| formula | case | method | remark | log10 of the lowest-barrier hop's rate per second (charge -1, F moves to another place, at 100 °C) | log10 of the lowest-barrier hop's rate per second (charge -1, F moves to another place, at 250 °C) | log10 of the lowest-barrier hop's rate per second (charge -1, F moves to another place, at 400 °C) |
|---|---|---|---|---|---|---|
| interstitial F in amorphous In-Ga-Zn oxide (In:Ga:Zn = 10:1:1) | mean over sites | HISS + transition-state theory with r²SCAN prefactors | a learned potential made the glass; not checked against measurements; a lower hop is often missed; one hop doesn't show how mobile it is | -3.7 | 1.1 | 3.7 |